compound; space group; method; result
Sc2SiO5; I41/amd; DFT (r2SCAN); "rms vibrational amplitude of scandium in the c direction at 298 K 0.082 Å; √⟨u_⊥c²⟩ of Sc at 298 K 0.066 Å; rms vibrational amplitude of silicon in the c direction at 298 K 0.064 Å; √⟨u_⊥c²⟩ of Si at 298 K 0.055 Å; rms vibrational amplitude of oxygen in the c direction at 298 K 0.089 Å; √⟨u_⊥c²⟩ of O at 298 K 0.076 Å"
low-temperature La2WO6; -; DFT (r2SCAN); "u_rms(La) along a at 298 K 0.080 Å; rms vibrational amplitude of La in the b direction at 298 K 0.097 Å; rms vibrational amplitude of lanthanum in the c direction at 298 K 0.080 Å; u_rms(W) along a at 298 K 0.067 Å; rms vibrational amplitude of W in the b direction at 298 K 0.067 Å; rms vibrational amplitude of tungsten in the c direction at 298 K 0.063 Å"